First-principles data

r2SCAN+rVV10 run on In adatom on Rh(100) (remark: the program warned about an electronic state) finished: adatom–Rh bond length (shortest) at the most stable site = 2.70 Å, height above the topmost atom of the clean surface at the most stable adsorption site = 1.91 Å, Bader charge in the ground-state adsorption site = 0.48 e, abs(ms) of the adatom from Hirshfeld partitioning, lowest-energy adsorption site = 0.00 Bohr magnetons